Simulation summary

At the DFT (r2SCAN) level, CrYF6 (space group R-3) shows a crystallographic density D_x of 3.50 g cm⁻³, a formation energy with respect to competing phases of 44 meV/atom and a cohesive energy of the solid of 5.36 eV/atom.
According to PBEsol+DMFT at 600 K with a fixed double counting, paramagnetic, Co3Li5As4 (space group P-42m) (double counting: fixed, kelvin: 600) has a charge gap of the paramagnetic DMFT solution of 0.0 eV, a mass enhancement m*/m from DFT+DMFT of 1.5, a DMFT Sommerfeld coefficient per mole of formula units of 38.6 mJ/(mol K²), a maximum persistent local magnetic moment along one axis in the paramagnetic state (DMFT) of 0.4 Bohr magnetons and a largest DMFT instantaneous local moment m_inst along the spin quantisation axis of 1.49 Bohr magnetons.